First-principles data

LiBaAgS$_{2}$ (Cmme) by r2SCAN + spin-orbit coupling → valence spin splitting 0.00 meV, valence spin splitting coefficient α 0.00 eV Å, conduction spin splitting 0.00 meV, conduction spin splitting coefficient α 0.00 eV Å
Rb2K5Au3O2 (I4/mmm) by r2SCAN + spin-orbit coupling → valence spin splitting 0.00 meV, valence spin splitting coefficient α 0.00 eV Å, conduction spin splitting 0.00 meV, conduction spin splitting coefficient α 0.00 eV Å
CdAl$_{4}$As$_{4}$Se (R3m) by r2SCAN + spin-orbit coupling → valence spin splitting 0.00 meV, conduction spin splitting 0.00 meV
Cs2MgCdP2 (P-4m2) by r2SCAN + spin-orbit coupling → valence spin splitting 0.00 meV, conduction spin splitting 0.00 meV
K$_{2}$Zn$_{2}$AsP (P-6m2) by r2SCAN + spin-orbit coupling → valence spin splitting 0.00 meV, conduction spin splitting 0.00 meV
LaAsS$_{3}$ (Pna2$_{1}$) by r2SCAN + spin-orbit coupling → valence spin splitting 0.00 meV, valence spin splitting coefficient α 0.12 eV Å, conduction spin splitting 14 meV
Nb$_{3}$SeI$_{4}$Cl$_{3}$ (P3m1) by r2SCAN + spin-orbit coupling → valence spin splitting 0.00 meV, conduction spin splitting 0.00 meV, conduction spin splitting coefficient α 0.05 eV Å
Zr$_{3}$Ni$_{3}$Sb$_{4}$ (I-43d) by r2SCAN + spin-orbit coupling → valence spin splitting 4 meV, conduction spin splitting 0.00 meV
trigallium heptachloride (Pna2$_{1}$) by r2SCAN + spin-orbit coupling → valence spin splitting 0.00 meV, conduction spin splitting 7 meV
CsCdRhF$_{6}$ (Imma) by r2SCAN + spin-orbit coupling → valence spin splitting 0.00 meV, valence spin splitting coefficient α 0.00 eV Å, conduction spin splitting 0.00 meV, conduction spin splitting coefficient α 0.00 eV Å
TaHTeSe (R3m) by r2SCAN + spin-orbit coupling → valence spin splitting 170 meV, conduction spin splitting 120 meV
Cu2MgSnTe4 (Pmn21) by r2SCAN + spin-orbit coupling → valence spin splitting 0.00 meV, valence spin splitting coefficient α 0.11 eV Å, conduction spin splitting 11 meV
Ba$_{3}$Lu$_{2}$WO$_{9}$ (P-3m1) by r2SCAN + spin-orbit coupling → valence spin splitting 0.00 meV, valence spin splitting coefficient α 0.00 eV Å, conduction split off energy 0.38 eV, conduction spin splitting 0.00 meV, conduction spin splitting coefficient α 0.00 eV Å
TiGeSe4 (Cmc21) by r2SCAN + spin-orbit coupling → valence spin splitting 7 meV, valence spin splitting coefficient α 0.15 eV Å, conduction spin splitting 0.00 meV
LiTl2PaSe4 (P2/m) by r2SCAN + spin-orbit coupling → valence spin splitting 0.00 meV, valence spin splitting coefficient α 0.00 eV Å, conduction spin splitting 0.00 meV, conduction spin splitting coefficient α 0.00 eV Å
Cu$_{3}$NbTeSe$_{3}$ (R3m) by r2SCAN + spin-orbit coupling → valence spin splitting 0.00 meV, valence spin splitting coefficient α 0.09 eV Å, conduction spin splitting 0.00 meV, conduction spin splitting coefficient α 0.08 eV Å
MgAu$_{2}$F$_{8}$ (C2/m) by r2SCAN + spin-orbit coupling → valence spin splitting 0.00 meV, valence spin splitting coefficient α 0.00 eV Å, conduction spin splitting 0.00 meV, conduction spin splitting coefficient α 0.00 eV Å
Tl$_{2}$YAcSe$_{4}$ (P2/m) by r2SCAN + spin-orbit coupling → valence spin splitting 0.00 meV, valence spin splitting coefficient α 0.00 eV Å, conduction spin splitting 0.00 meV, conduction spin splitting coefficient α 0.00 eV Å
C2H4N6O4 (P-1) by r2SCAN + spin-orbit coupling → valence spin splitting 0.00 meV, valence spin splitting coefficient α 0.00 eV Å, conduction spin splitting 0.00 meV, conduction spin splitting coefficient α 0.00 eV Å
AsN$_{4}$S$_{4}$F$_{5}$ (P2$_{1}$/m) by r2SCAN + spin-orbit coupling → valence spin splitting 0.00 meV, valence spin splitting coefficient α 0.00 eV Å, conduction spin splitting 0.00 meV, conduction spin splitting coefficient α 0.00 eV Å
Y$_{4}$Ga$_{2}$O$_{9}$ (Pbcn) by r2SCAN + spin-orbit coupling → valence spin splitting 0.00 meV, valence spin splitting coefficient α 0.00 eV Å, conduction spin splitting 0.00 meV, conduction spin splitting coefficient α 0.00 eV Å
Ca$_{4}$NH$_{5}$ (Immm) by r2SCAN + spin-orbit coupling → valence spin splitting 0.00 meV, valence spin splitting coefficient α 0.00 eV Å, conduction spin splitting 0.00 meV, conduction spin splitting coefficient α 0.00 eV Å
Cs$_{6}$O$_{2}$Te (P31m) by r2SCAN + spin-orbit coupling → valence spin splitting 0.00 meV, conduction spin splitting 0.00 meV
SbSiTe3 (R-3) by r2SCAN + spin-orbit coupling → valence spin splitting 0.00 meV, valence spin splitting coefficient α 0.00 eV Å, conduction spin splitting 0.00 meV, conduction spin splitting coefficient α 0.00 eV Å
LiHgCl3 (Cmc21) by r2SCAN + spin-orbit coupling → valence spin splitting 6 meV, valence spin splitting coefficient α 0.06 eV Å, conduction spin splitting 0.00 meV
K$_{4}$Y$_{3}$ScS$_{8}$ (R-3m) by r2SCAN + spin-orbit coupling → valence spin splitting 0.00 meV, valence spin splitting coefficient α 0.00 eV Å, conduction spin splitting 0.00 meV, conduction spin splitting coefficient α 0.00 eV Å
La$_{3}$Al$_{5}$S$_{12}$ (Ia-3d) by r2SCAN + spin-orbit coupling → valence spin splitting 0.00 meV, valence spin splitting coefficient α 0.00 eV Å, conduction spin splitting 0.00 meV, conduction spin splitting coefficient α 0.00 eV Å
MgTiTeO$_{6}$ (P-31c) by r2SCAN + spin-orbit coupling → valence spin splitting 0.00 meV, valence spin splitting coefficient α 0.00 eV Å, conduction spin splitting 0.00 meV, conduction spin splitting coefficient α 0.00 eV Å
lanthanum(III) oxide (R-3c) by r2SCAN + spin-orbit coupling → valence spin splitting 0.00 meV, valence spin splitting coefficient α 0.00 eV Å, conduction spin splitting 0.00 meV, conduction spin splitting coefficient α 0.00 eV Å
Ba6N3IBr2 (P-3m1) by r2SCAN + spin-orbit coupling → valence spin splitting 0.00 meV, valence spin splitting coefficient α 0.00 eV Å, conduction spin splitting 0.00 meV, conduction spin splitting coefficient α 0.00 eV Å
C$_{16}$H$_{22}$N$_{2}$O$_{20}$P$_{4}$Zn$_{3}$ (P-1) by r2SCAN + spin-orbit coupling → valence spin splitting 0.00 meV, valence spin splitting coefficient α 0.00 eV Å, conduction spin splitting 0.00 meV, conduction spin splitting coefficient α 0.00 eV Å
C$_{2}$H$_{5}$O$_{3}$Re (P2$_{1}$/c) by r2SCAN + spin-orbit coupling → valence spin splitting 0.00 meV, valence spin splitting coefficient α 0.00 eV Å, conduction spin splitting 0.00 meV, conduction spin splitting coefficient α 0.00 eV Å